Calculated properties

Within GGA-PBEsol, sarcopside-type Ni3P2O8 (P = 9 GPa) (remark: doubtful) is found to have an electron band mass of 2.70 m₀.
Within PW91, Ga2O3 (P3121) is found to have an electron band mass of 0.30 m₀. In the lab, Ga2O3 (β, C2/m) shows an electron mass of 0.28 m_e (isotropic average, n-type, optical Hall effect).
Ge6SSe2Te3 (C2) was studied in GLLB-SC (remark: doubtful), where its electron band mass equals 0.18 m₀.
Hg2SO4 (P2/c) (under biaxial strain of -2% in the (001) plane) was studied in r2SCAN+D3(BJ), where its electron band mass equals 0.40 m₀.
Within LDA, Ba2ZrSnO6 (P4/mmm) is found to have an electron band mass of 0.40 m₀.
Within rev-vdW-DF2, InB7N8 (Cmm2) is found to have an electron band mass of 0.75 m₀.
SrMgO2 (Pnma) was studied in r2SCAN+D4, where its electron band mass equals 0.38 m₀.
ScGaGeSiO7 (P1) (-1% biaxial strain in the (001) plane) was studied in r2SCAN+D3(BJ)-ATM, where its electron band mass equals 0.48 m₀.
Zr3GeO8 (Pmmm) (+2% [010] uniaxial strain) was studied in r²SCAN, where its electron band mass equals 0.38 m₀.
ordered AlTa0.5Nb0.5O4 (Cm) (under biaxial strain of +1.5% in the (001) plane) was studied in GGA-PBE, where its electron band mass equals 1.65 m₀.
ScGaSi2O7 (C2) (same cell size and shape as ScInSi2O7) was studied in GGA-PBE, where its electron band mass equals 0.55 m₀.
Within GLLB-SC, Li4NCl (R-3m) (-3% biaxial strain parallel to (0001), zero out-of-plane strain) is found to have an electron band mass of 0.47 m₀.
Within r²SCAN, MgZnSiO4 (C2/m) (-2% [010] uniaxial strain) is found to have an electron band mass of 0.38 m₀.
Ta2O5 (Pmmn) (-2.25% biaxial strain in the (100) plane) was studied in GGA-PBE, where its electron band mass equals 0.41 m₀.
Within GGA-PBE, Mg6ZnS7 (R-3m) (-2.25% biaxial strain parallel to (0001), zero out-of-plane strain) is found to have an electron band mass of 0.42 m₀.
Within r²SCAN, high quartz (SiO2) (+1% [0001] uniaxial strain) is found to have an electron band mass of 0.52 m₀. As measured, SiO2 (amorphous) has an electron mass of 0.5 m_e (film, tunnelling effective mass, thermally grown thin oxide, Fowler-Nordheim tunnelling).
Within GGA-PBEsol, ordered Rb0.5K0.5AlH4 (Cmmm) is found to have an electron band mass of 0.39 m₀.
Within LDA, cubic perovskite PbSnO3 is found to have an electron band mass of 0.22 m₀.
AlB3N4 (Imm2) (P = 3 GPa) was studied in PBEsol+D3(BJ), where its electron band mass equals 0.49 m₀.
CdZn4Se5 (I-4m2) (+0.75% shear strain between [110] and [001]) was studied in GGA-PBE, where its electron band mass equals 0.08 m₀.
Mg2ZnO3 (C2/m) was studied in GGA-PBE, where its electron band mass equals 0.29 m₀.
Within GGA-PBE, LuAg2GaO4 (P1) is found to have an electron band mass of 0.38 m₀.
Within revTPSS, tetragonal perovskite PbTiO3 (under biaxial strain of +0.5% in the (001) plane) (remark: doubtful: the result may have an error that comes from the set-up or the analysis) is found to have an electron band mass of 0.78 m₀.
PbH2GeO4 (I-42d) was studied in vdW-DF-cx, where its electron band mass equals 2.04 m₀.